- silicon carbide (space group No. 156), bismuth on the silicon site (BiSi) (site 3 of 5), 1 of 20 replaced: PBE substitution energy 6.21 eV
- fluorite-type cobalt disilicide, gold on the cobalt site (AuCo), 1 of 8 replaced: PBEsol substitution energy 1.96 eV